Computed values

* amorphous InGaZnO4 of low density (4.75 g/cm³), O atom (bonded to 2 In, 1 Ga and 1 Zn; 3.43 Å from the defect) at an O vacancy holding one H (charge -1; as H on metal; the missing O was bonded to 3 In; nearest metals In at 1.6 Å, In at 1.9 Å, In at 2.1 Å, Zn at 3.0 Å and Zn at 3.3 Å): HSE06 on r²SCAN geometries (remark: such values missed their lab check; a learned potential made the glass; it may ionize in a larger cell; metals trap two of the electrons, and in HSE06 such forms are almost never as stable as charge +1) ¹⁷O C_Q -2.65 MHz